{"compound": "HfTiNbN3", "space_group": "P3m1", "system": "(11-20) surface, 6.2 Å film", "method": "DFT-HSE06", "near-Fermi-level density of states (DOS, window half-width ≈ 0.2 eV) [states/eV per atom]": 0.261}